## TaS2 (space group R3m, no. 160)
rev-vdW-DF2 results
E_form: -1.12 eV atom⁻¹
observed: TaS2 (phase not stated): formation enthalpy = -84.6 kcal/mol, or -1.22 eV/atom (298 K)

## CoAl4Ge (space group I4/mcm, no. 140)
DFT (PBEsol) results
E_form: -0.20 eV atom⁻¹

## NiNb2O6 (space group P21/c, no. 14)
r²SCAN+U results
E_form: -2.63 eV atom⁻¹

## Li2La2Pr4Ga (space group I4/mmm)
DFT (PBEsol) results
E_form: -0.05 eV atom⁻¹

## Ti6Si2N (space group P-62m)
DFT (PBEsol) results
E_form: -0.82 eV atom⁻¹

## CoGe2 (space group Cmce, no. 64)
DFT (r2SCAN) results
E_form: -0.01 eV atom⁻¹

## Zn4H2SCl4 (space group P63mc, no. 186)
hybrid DFT (HSE06) results
E_form: -0.87 eV atom⁻¹

## Zr2O (space group P-31m, no. 162)
DFT (r2SCAN) results
E_form: -1.99 eV atom⁻¹

## SrPbTi2O6 (space group Fm-3m, no. 225)
DFT (r2SCAN) results
E_form: -3.00 eV atom⁻¹

## Pd7Zn3 (space group P4/mmm, no. 123)
DFT (LDA) results
E_form: -0.41 eV atom⁻¹

## Cs2CaH4 (space group I4/mmm, no. 139)
DFT (r2SCAN) results
E_form: -0.45 eV atom⁻¹

## Cd2SiO4 (space group R-3, no. 148)
r²SCAN0 results
E_form: -2.05 eV atom⁻¹